Simulation summary

trigonal TiV<sub>2</sub>MoZn<sub>2</sub>C<sub>2</sub> (P3m1) | r2SCAN meta-GGA | volume per atom: 13 Å³ per atom